When Hf on Al's site next to Zr on Al's site in α-Al2O3 (R-3c) (charge 0, atom: Zr with 6 O at 2.08 to 2.19 Å and 1 Hf at 2.60 Å, part of the defect) is calculated with HSE06 ΔSCF on r2SCAN geometries (remark: such values missed their lab check, which had only other elements; less sure, as charge may have moved towards the hole), the Zr 3d core-level binding energy shift relative to substitutional Zr on the Al site in charge state +1 is -3.79 eV.
We ran r2SCAN+rVV10 on a 6-atom In cluster on Mo(110), with half a layer of O in threefold hollows (2×1) (lowest flat-lying form) and found that its shortest In-In internuclear distance in the cluster is 3.06 Å, its minimum distance to surface O atoms is 2.38 Å, its Bader net charge on the supported cluster (positive = electron-deficient) is 2.06 e, its cluster net spin magnetic moment from Hirshfeld analysis is 0.0 Bohr magnetons and its E_adh (vs. isolated cluster at its as-adsorbed geometry, positive if bound) is 11.00 eV.